Simulation summary

HSEsol run on wurtsalt ZnZrN2 [P3m1], +3% biaxial strain in the (0001) plane finished: calculated band gap = 3.2 eV
PET-OMAD-S (machine-learned potential) run on SnSi5 [I-4m2] finished: elastic stiffness c44 = 45.76 GPa, Poisson's ratio (Hill) = 0.287, theoretical Vickers hardness (Hv, empirical model) = 5.729 GPa, polycrystalline longitudinal elastic wave velocity vl = 6.257 km s⁻¹, polycrystalline transverse sound velocity = 3.420 km s⁻¹, θD from elastic constants = 404.6 K
SevenNet-0 (machine-learned potential) run on CrGe2 [I4/mmm] finished: bulk modulus K = 84 GPa
GFN1-xTB (tight binding) run on Ga2Al2P3Sb [C2] (remark: without LO-TO splitting) finished: highest-frequency Γ mode without LO–TO splitting = 404 cm-1
PET-MAD-S 1.6 (machine-learned potential) run on CdPb3Se3Te [R3m] (remark: without LO-TO splitting) finished: highest-frequency Γ mode without LO–TO splitting = 170 cm-1
r2SCAN run on CdSiPAs [I212121], lattice fixed to that of MgSiPAs finished: calculated band gap = 1.3 eV
MACE-MPA-0 (machine-learned potential) run on HfPtPd2 [P4/mmm] (remark: without LO-TO splitting) finished: highest-frequency Γ mode without LO–TO splitting = 199 cm-1
DD-RSH-CAM run on Sn2TaNbO7 [Cm] finished: calculated band gap = 3.0 eV